Simulation summary

Calculations on Th3P4-type Nd3Te4 with PBE+D3 (remark: 4f moments left out) yield a magnetic moment per atom of 0.00 Bohr magnetons per atom. With RPBE, we obtain for C16 NiZr2 [I4/mcm, No. 140] a magnetic moment per atom of 0.00 Bohr magnetons per atom.